First-principles data

DD-PBE0 on HSE06 geometries run on cubic Y2O3 in Ia-3, vacancy of Y next to interstitial H, charge -1, spin 1/2, on the Y site with 6 O at a mean 2.28 Å, about C1 symmetry, nucleus: Y with 6 O at 2.19 to 2.31 Å, 2.29 Å from the atom with the most spin (remark: this charge is never the stable one; the isotropic part lacks core polarization) finished: isotropic ⁸⁹Y hyperfine coupling a = 7.68 MHz, axial ⁸⁹Y hyperfine coupling b (A∥ = a + 2b) = 0.20 MHz